First-principles data

orthorhombic Ge₂Si (Imm2) was studied in DFT-LDA (remark: doubtful), where its effective mass of electrons equals 0.25 m_e.

A nanosheet of ZrSn₃S₈ (-1.2% in-plane biaxial strain) was studied in DFT-LDA, where its effective mass of electrons equals 0.34 m_e.